Simulation summary

crystal  theory  ²E level [eV]  Stokes shift of ⁴T2 [eV]  emission energy [eV]
Cr³⁺-doped Cs$_{2}$KAlBr$_{6}$  Ours   and PySCF (periodic CASCI)  1.655  0.282  1.004